DFT results

Within r2SCAN+rVV10, Cl2 adsorbed on bare Ni(111) (coverage 1.20 per nm², reacted: split into 2 × Cl (on Ni), 1 Cl-Cl bond opened) is found to have a non-local van der Waals contribution to the adsorption energy of -0.34 eV.
Within r2SCAN+rVV10, Cl2/Pd(111), clean surface (coverage 0.95 per nm², reacted: split into 2 × Cl (on Pd), 1 Cl-Cl bond opened) is found to have a non-local van der Waals contribution to the adsorption energy of -0.38 eV.